First-principles data

r²SCAN+D3(BJ) predicts that P (phosphorus) [P2/m] (ε_[010] = +1%, uniaxial) has a longest distance from P to its first shell of neighbours of 2.247 Å and a mean transverse strain of -0.401 %.